Crystal; System; Functional; Remark; Result
N dangling bond bonded to two Si and one Ga, close to the interface of Si3N4 on polar GaN faces; 1.3 Å into the amorphous Si3N4 from interface 1, the Ga face, (0001), of GaN against Si3N4; HSE06; "one site in one model; the carrier is trapped on other atoms nearby; this method missed its lab check"; transition level above valence band of GaN (0/-1) 1.05 eV
missing aluminum atom near the interface of Al0.25Ga0.75N coherently grown on GaN(0001); 6.1 Å into the Al0.25Ga0.75N from interface 2, the N face, (000-1), of GaN against Al0.25Ga0.75N, at a site bonded to 4 N; HISS; "one site in one model; a metastable level in HSE06; the defect moves or rebonds away from this site; the same calculation in HSE06 missed its lab check"; transition level above valence band of GaN (+3/+2) 1.49 eV
N vacancy near the SiO2/GaN interface, polar faces of GaN; 1.3 Å into the GaN from interface 1, the Ga face, (0001), of GaN against SiO2; TASK; "one site in one model; a metastable level in HSE06; the defect moves or rebonds away from this site; includes a wider rearrangement of the stack; an unsure charge correction; the same calculation in HSE06 missed its lab check"; "transition level above valence band of GaN (+3/+2) 1.78 eV; transition level above valence band of GaN (+2/+1) 1.76 eV"